Simulation summary

hafnium silicide Hf3Si2 in P4/mbm, Si-site Mo, 1 in 12 | PET-OMat-S (machine-learned potential) | ΔE_sub: 3.12 eV